Task: estimate the HSE06+D3(BJ) result for ordered In$_{0.75}$Ga$_{0.25}$Se$_{0.5}$S$_{0.5}$ (R3m, #160) (+3% strain applied along the [11$\bar{2}$0] axis).
Answer: lowest optical phonon frequency at Γ (imaginary shown as negative) 22.01 cm⁻¹

Task: estimate the PET-OMat-S (machine-learned potential) result for NbTi$_3$Sb$_2$P$_2$ (P3m1, #156).
Answer: Voigt–Reuss–Hill shear modulus 65.03 GPa, modulus of elasticity (Hill average) 164.8 GPa, C11 180.2 GPa, C12 74.18 GPa, C13 94.50 GPa and C33 177.6 GPa

Task: estimate the PBEsol result for ordered KCaSb$_{0.5}$As$_{0.5}$ (P4mm, #99) (remark: doubtful).
Answer: hole eff. mass (directional harmonic avg.) 3.690 m0

Q: What does rVV10 give for ScBiO$_2$I$_2$ (P4mm, #99)?
A: The computed E$_g$ is 1.82 eV.

Q: What does HSE06 give for Cd2SrWO6 (C2/m)?
A: The lowest optical phonon frequency at Γ (imaginary shown as negative) is 30.63 cm⁻¹.

Q: What does r2SCAN give for ordered Rb$_{0.75}$K$_{0.25}$I (Cmmm, #65) (under biaxial strain of -3% in the (001) plane)?
A: The lowest optical phonon frequency at Γ (imaginary shown as negative) is 19.74 cm⁻¹, the average electronic part of the relative permittivity is 2.716 and the static refractive index n(0) averaged over directions is 1.648.

Q: What does OFR2 give for Hf$_2$Nb$_2$N$_3$ (Imm2, #44) (remark: doubtful: it includes the strain energy of another functional's geometry)?
A: The formation enthalpy is -1.47 eV/atom.

Q: What does r2SCAN give for Ti$_4$GaSn (P$\bar{6}$m2, #187)?
A: The formation enthalpy is -0.40 eV/atom.